DFT results

* hydroxylated wurtzite ZnO(0001), with 5.6 bridging OH per nm², surface Zn atom (bonded to 4 O; 1.2 Å below the adsorbate-free surface's top heavy atom) beside intact adsorbed pyridine, coverage 0.92 per nm²: HSE06 ΔSCF on r2SCAN+rVV10 geometries (remark: the slab has an unscreened polarization field; the slab's own field lowers the top's lines by roughly 0.2 eV against the substrate's; its calibration, in a metal, may not carry over; a bond of the surface opens) Zn 2p3/2 BE (vs. E_vac of the adsorbate-free surface, one-point calibration to experiment) 1024.53 eV